First-principles data

With DD-r2SCAN, we obtain for the strontium–fluorine complex (Sr_La–F_O) in rhombohedral lanthanum aluminum oxide (in its lowest form at each charge) (remark: rough, as the host's stress is far from linear; depends on the cell's size; not checked against measurements) a pressure coefficient of the (+1/0) charge transition level with respect to the valence band edge of -6 meV/GPa and a pressure coefficient of the depth of the (+1/0) charge transition level below the conduction band edge of -3 meV/GPa.